{"formula": "bare RuAl(110) surface", "case": "O atom (in CHO2; bonded to H and C) of reacted HCOOH (split into CHO2 (on Al and Ru) and H (on Ru)), coverage 1.00 per nm²", "xc": "RPBE ΔSCF on r2SCAN+rVV10 geometries", "remark": "not checked against measurements; other products may be lower", "core-level O 1s binding-energy shift (relative to O bonded to H and C in gaseous HCOOH, after adding the adsorbate-free surface's work function) [eV]": -3.30}
{"formula": "gallium zinc oxide (amorphous, 1 Ga per 5 Zn)", "case": "O atom (neighbours Zn at 1.93 Å (which has 4 O), Zn at 1.95 Å (3 O), Ga at 1.96 Å (4 O), Zn at 1.97 Å (4 O); 2.86 Å from the defect) at an O vacancy (charge +2; the missing O was bonded to 4 Zn; nearest metals Zn at 2.4 Å, Zn at 2.5 Å, Zn at 2.5 Å, Zn at 2.7 Å and Zn at 3.6 Å)", "xc": "r2SCAN ΔSCF", "remark": "not checked against measurements; a learned potential made the glass; without the cell's charged background, about 0.2 eV higher per unit of positive charge", "core-level O 1s binding-energy shift (relative to its element's mean in the defect-free film) [eV]": 1.04}
{"formula": "La-doped HfO2/SiO2/Si(001)", "case": "O atom (bonded to 2 Hf at 1.91 to 1.97 Å with an angle of 144°; 2.3 Å into the amorphous HfO2 from the SiO2/HfO2 interface nearest the channel's upper face) in a stack", "xc": "HSE06 ΔSCF", "remark": "atoms' shifts narrowly missed their lab check; one small model of the interface; includes this model's interface dipole", "core-level O 1s binding-energy shift (relative to the mean line inside the amorphous SiO2 on the channel's upper face) [eV]": -2.80}
{"formula": "amorphous HfO2 on amorphous InGaZnO4", "case": "O atom (bonded to 1 H at 0.99 Å, 1 Zn at 1.99 Å and 1 Hf at 2.10 Å; bonded to the added H; 0.7 Å into the amorphous InGaZnO4 from the interface) at an O vacancy with added H (charge +3; 0.2 Å into the amorphous InGaZnO4 from the interface) in a stack", "xc": "PBEsol ΔSCF on HSE06 geometries", "remark": "atoms' shifts narrowly missed their lab check; one small model of the interface; includes a wider rearrangement of the stack; atoms move off their sites; the passivant doesn't stay bonded at the defect", "core-level O 1s binding-energy shift (relative to the same atom without the defect) [eV]": 1.05, "initial-state part of the O 1s shift (relative to the same atom without the defect) [eV]": 0.28, "final-state (screening) part of the O 1s shift (relative to the same atom without the defect) [eV]": 0.77}
{"formula": "indium zinc oxide (amorphous, 2 In per 1 Zn)", "case": "O atom (of a hydroxyl; neighbours In at 2.16 Å (which has 6 O), In at 2.30 Å (6 O); H at 0.984 Å; 0.98 Å from the defect) at interstitial H (charge -1; as a hydroxyl; nearest metals Zn at 2.2 Å, In at 2.6 Å, Zn at 2.9 Å, In at 3.1 Å and In at 3.1 Å)", "xc": "r2SCAN ΔSCF", "remark": "a learned potential made the glass; the structure isn't a minimum in HSE06; it may ionize in a larger cell; metals trap two of the electrons, and in HSE06 such forms are almost never as stable as charge +1; includes a lasting rearrangement of the glass; without the cell's charged background, about 0.2 eV higher per unit of positive charge", "core-level O 1s binding-energy shift (relative to its element's mean in the defect-free film) [eV]": 1.18}
{"formula": "clean Si(100)-p(2×2) surface with asymmetric dimers", "case": "O atom (bonded to H and C, and to Si of the surface) of intact adsorbed EtOH, coverage 0.85 per nm²", "xc": "PBEsol ΔSCF on r2SCAN+rVV10 geometries", "remark": "not checked against measurements", "core-level O 1s binding-energy shift (relative to O bonded to H and C in gaseous EtOH) [eV]": 0.95}
{"formula": "amorphous La2O3 on an amorphous HfO2 substrate", "case": "O atom (bonded to 2 Hf at 2.08 Å and 1 La at 2.57 Å; 0.3 Å into the amorphous La2O3 from the interface) in a stack", "xc": "r2SCAN ΔSCF on HSE06 geometries", "remark": "atoms' shifts narrowly missed their lab check; one small model of the interface", "core-level O 1s binding-energy shift (relative to the mean line inside the amorphous La2O3) [eV]": 0.97}
{"formula": "SiO2 on Si0.75Ge0.25(001) strained to Si", "case": "O atom (bonded to 2 Si at 1.63 to 1.64 Å with an angle of 146°; 2.6 Å from the defect's centre; 4.5 Å into the amorphous SiO2 from the interface) at an O vacancy (charge 0; 3.0 Å into the amorphous SiO2 from the interface) in a stack", "xc": "PBEsol ΔSCF on HSE06 geometries", "remark": "atoms' shifts narrowly missed their lab check; one small model of the interface; the alloy is an ordered stand-in", "core-level O 1s binding-energy shift (relative to the mean line inside the amorphous SiO2 without the defect) [eV]": -0.23, "initial-state part of the O 1s shift (relative to the mean line inside the amorphous SiO2 without the defect) [eV]": 0.08, "final-state (screening) part of the O 1s shift (relative to the mean line inside the amorphous SiO2 without the defect) [eV]": -0.31}
{"formula": "indium gallium oxide (amorphous, 2 In per 1 Ga)", "case": "O atom (neighbours Ga at 1.90 Å (which has 5 O), Ga at 1.91 Å (4 O), In at 2.25 Å (6 O), In at 2.43 Å (6 O); 3.97 Å from the defect) at an O vacancy (charge +2; the missing O was bonded to 1 In and 2 Ga; nearest metals Ga at 2.1 Å, In at 2.4 Å, Ga at 2.6 Å, In at 3.3 Å and In at 3.3 Å)", "xc": "r2SCAN ΔSCF", "remark": "not checked against measurements; a learned potential made the glass; without the cell's charged background, about 0.2 eV higher per unit of positive charge", "core-level O 1s binding-energy shift (relative to its element's mean in the defect-free film) [eV]": 0.51}
{"formula": "α-cristobalite SiO2(101) with 4.9 single silanols per nm²", "case": "O atom (in C4H12NO3Si; bonded to C and O) of the adsorbed product of the step O-SiMe2(NMe2)* + O3 → O-SiMe2(NMeCH2-OOOH)* (earlier: SiMe2(NMe2)2 binds at O-H and loses NMe2 as HNMe2), coverage 0.61 per nm²", "xc": "PBEsol ΔSCF on r2SCAN+rVV10 geometries", "remark": "not checked against measurements; the product may have lower forms; less sure, as electrons probably drifted into a level that the hole pulls down", "core-level O 1s binding-energy shift (relative to O bonded to O in gaseous O3) [eV]": -2.34}
{"formula": "amorphous InGaZnO4 of low density (5.24 g/cm³)", "case": "O atom (neighbours Ga at 1.85 Å (which has 4 O), Ga at 1.91 Å (5 O), Ga at 1.92 Å (4 O)), defect-free, quenched sample 2", "xc": "r2SCAN ΔSCF", "remark": "not checked against measurements; a learned potential made the glass", "core-level O 1s binding-energy shift (relative to its element's mean in the defect-free film) [eV]": 0.70}
{"formula": "a-InGaZnO (In:Ga:Zn = 4:2:3)", "case": "O atom (neighbours Zn at 2.02 Å (which has 4 O), Zn at 2.05 Å (4 O), Zn at 2.11 Å (4 O), In at 2.13 Å (5 O); 2.62 Å from the defect) at an O vacancy (charge 0; the missing O was bonded to 2 In, 1 Ga and 1 Zn; nearest metals In at 1.7 Å, Zn at 1.9 Å, In at 2.5 Å, Ga at 2.6 Å and Zn at 3.5 Å)", "xc": "LAK ΔSCF on r2SCAN geometries", "remark": "not checked against measurements; a learned potential made the glass; it may ionize in a larger cell", "core-level O 1s binding-energy shift (relative to its element's mean in the defect-free film) [eV]": -0.54}